| Compound | Space group | Method | Remark | Result |
|---|---|---|---|---|
| L12 Ir₃Sc | - | DFT (r2SCAN) | not checked against measurements | PDOS_Sc-s(E_F)/ΣPDOS(E_F) 8 %; Sc p contribution to the projected density of states at the Fermi level 1 %; Sc-d fraction of the projected DOS at the Fermi energy 13 %; PDOS_Ir-s(E_F)/ΣPDOS(E_F) 4 %; Ir p contribution to the projected density of states at the Fermi level 4 %; Ir-d fraction of the projected DOS at the Fermi energy 70 % |
| Li2AgSn | F-43m | DFT (r2SCAN) | not checked against measurements | PDOS_Li-s(E_F)/ΣPDOS(E_F) 3 %; Li p contribution to the projected density of states at the Fermi level 5 %; PDOS_Ag-s(E_F)/ΣPDOS(E_F) 3 %; Ag p contribution to the projected density of states at the Fermi level 5 %; Ag-d fraction of the projected DOS at the Fermi energy 8 %; PDOS_Sn-s(E_F)/ΣPDOS(E_F) 3 % |
| beta-molybdenum monoboride | Cmcm | DFT (r2SCAN) | not checked against measurements | PDOS_Mo-s(E_F)/ΣPDOS(E_F) 1 %; Mo p contribution to the projected density of states at the Fermi level 1 %; Mo-d fraction of the projected DOS at the Fermi energy 88 %; B p contribution to the projected density of states at the Fermi level 10 % |
| InCd₃ | Pm-3m | DFT (r2SCAN) | not checked against measurements; the lattice has imaginary phonons at 295 K in one or more functionals | PDOS_Cd-s(E_F)/ΣPDOS(E_F) 29 %; Cd p contribution to the projected density of states at the Fermi level 25 %; Cd-d fraction of the projected DOS at the Fermi energy 2 %; PDOS_In-s(E_F)/ΣPDOS(E_F) 6 %; In p contribution to the projected density of states at the Fermi level 38 % |
| SnNi₂Mg | Fm-3m | DFT (r2SCAN) | not checked against measurements | PDOS_Mg-s(E_F)/ΣPDOS(E_F) 2 %; Mg p contribution to the projected density of states at the Fermi level 1 %; PDOS_Ni-s(E_F)/ΣPDOS(E_F) 5 %; Ni p contribution to the projected density of states at the Fermi level 5 %; Ni-d fraction of the projected DOS at the Fermi energy 61 %; PDOS_Sn-s(E_F)/ΣPDOS(E_F) 3 % |
| RhMg₂ | I4/mmm | DFT (r2SCAN) | not checked against measurements | PDOS_Mg-s(E_F)/ΣPDOS(E_F) 23 %; Mg p contribution to the projected density of states at the Fermi level 27 %; Mg-d fraction of the projected DOS at the Fermi energy 1 %; PDOS_Rh-s(E_F)/ΣPDOS(E_F) 8 %; Rh p contribution to the projected density of states at the Fermi level 12 %; Rh-d fraction of the projected DOS at the Fermi energy 30 % |
| Ga₂RuLi | Fm-3m | DFT (r2SCAN) | not checked against measurements | PDOS_Li-s(E_F)/ΣPDOS(E_F) 1 %; Li p contribution to the projected density of states at the Fermi level 1 %; PDOS_Ru-s(E_F)/ΣPDOS(E_F) 3 %; Ru p contribution to the projected density of states at the Fermi level 2 %; Ru-d fraction of the projected DOS at the Fermi energy 53 %; PDOS_Ga-s(E_F)/ΣPDOS(E_F) 5 % |
| ThCr2Si2-type Ir₂YSi₂ | - | DFT (r2SCAN) | not checked against measurements | PDOS_Ir-s(E_F)/ΣPDOS(E_F) 2 %; Ir p contribution to the projected density of states at the Fermi level 4 %; Ir-d fraction of the projected DOS at the Fermi energy 33 % |
| θ-CuGa2 | P4/mmm | DFT (r2SCAN) | not checked against measurements | PDOS_Cu-s(E_F)/ΣPDOS(E_F) 2 %; Cu p contribution to the projected density of states at the Fermi level 3 %; Cu-d fraction of the projected DOS at the Fermi energy 14 %; PDOS_Ga-s(E_F)/ΣPDOS(E_F) 17 %; Ga p contribution to the projected density of states at the Fermi level 63 %; Ga-d fraction of the projected DOS at the Fermi energy 1 % |
| LiPd2Sn | Fm-3m | DFT (r2SCAN) | not checked against measurements; the lattice has imaginary phonons at 295 K in one or more functionals | PDOS_Li-s(E_F)/ΣPDOS(E_F) 2 %; Li p contribution to the projected density of states at the Fermi level 2 %; PDOS_Pd-s(E_F)/ΣPDOS(E_F) 9 %; Pd p contribution to the projected density of states at the Fermi level 3 %; Pd-d fraction of the projected DOS at the Fermi energy 44 %; PDOS_Sn-s(E_F)/ΣPDOS(E_F) 4 % |